With LAK, we obtain for Y2Ni2Sn in Immm (r2SCAN structure, axes a < b < c) a ballistic conductance per unit area across the (001) plane of 0.521 ×10¹⁵ S/m², a ballistic conductance per unit area across the (100) plane of 0.547 ×10¹⁵ S/m², a ballistic conductance per unit area across the (010) plane of 0.378 ×10¹⁵ S/m², a ballistic conductance per unit area across the (110) plane of 0.493 ×10¹⁵ S/m², a ballistic conductance per unit area across the (101) plane of 0.545 ×10¹⁵ S/m² and a ballistic conductance per unit area across the (011) plane of 0.430 ×10¹⁵ S/m².
With r2SCAN, we obtain for ZrCuGeAs in P4/nmm (r2SCAN structure) a ballistic conductance per unit area across the (001) plane of 0.111 ×10¹⁵ S/m², a ballistic conductance per unit area across the (100) plane of 0.248 ×10¹⁵ S/m², a ballistic conductance per unit area across the (110) plane of 0.213 ×10¹⁵ S/m², a ballistic conductance per unit area across the (101) plane of 0.236 ×10¹⁵ S/m² and a ballistic conductance per unit area across the (111) plane of 0.209 ×10¹⁵ S/m².